Calculated properties

- hexagonal Li3ZrB4H (P-6m2): DFT-r2SCAN formation energy -0.50 eV per atom
- rhombohedral RaPdF6 (R-3), temperature: 300: DFT-r2SCAN share of the heat-carrying phonons' scattering that is by four-phonon collisions at 300 K by the Boltzmann equation in r2SCAN 15 %, free path beyond which half of the heat is carried at 300 K by the Boltzmann equation in r2SCAN 14.9 nm
- cubic Tl2HfF6 (Fm-3m): DFT-r2SCAN (remark: without LO-TO splitting) highest zone-center phonon 588 cm⁻¹
- Cs2Bi2O5 (P4/mmm): r2SCAN, from the optical spectrum plasma energy of the free electrons 3.91 eV
- tetragonal SrMg4Sn4 (P4/mmm): DFT-r2SCAN computed band gap 0.00 eV
- orthorhombic LuYS3 (Imm2): DFT-r2SCAN electronic permittivity by r2SCAN 5.66
- hexagonal CaNiCu4 (P-6m2): DFT-r2SCAN phonon-limited resistivity at 300 K along the best direction in r2SCAN 6.89 μΩ cm, ratio of the highest to the lowest resistivity by direction in r2SCAN 1.07, phonon-limited resistivity at 77 K by Ziman's formula in r2SCAN 1.13 μΩ cm, rise of the phonon-limited resistivity with temperature at 300 K in r2SCAN 0.362 % per K, Drude lifetime of the electrons at 300 K in r2SCAN 28.0 fs, plasma energy in r2SCAN 4.92 eV
- tetragonal La2Lu3Pd2Ag2 (I4mm): DFT-r2SCAN density 9.47 g/cm³, energy above competing phases 39 meV/atom, cohesive energy 4.38 eV/atom, states at Fermi level 0.72 per eV per atom
- rhombohedral In2(CN2)3 (R-3c): DFT-r2SCAN (remark: without LO-TO splitting) highest zone-center phonon 2261 cm⁻¹
- rhombohedral AgTaO3 (R-3c): DFT-r2SCAN electron effective mass 0.51 electron masses
- orthorhombic Ca(N3)2 (Fddd): DFT-r2SCAN (remark: without LO-TO splitting) highest zone-center phonon 2189 cm⁻¹
- Ca5Ge5H2Br14 (P3m1): DFT-r2SCAN electron effective mass 0.35 electron masses
- Zn4Te5 (C2): DFT-HSE06 computed band gap 1.80 eV
- Lu2CBr2 (R-3m): r2SCAN+rVV10 density 7.90 g/cm³, energy above competing phases -76 meV/atom, cohesive energy 5.52 eV/atom
- HoNbO4 (C2/c): r2SCAN, of the electrons alone, at long wavelengths refractive index 2.123, birefringence 0.115
- tetragonal KCdSn3 (I4mm): DFT-r2SCAN computed band gap 0.00 eV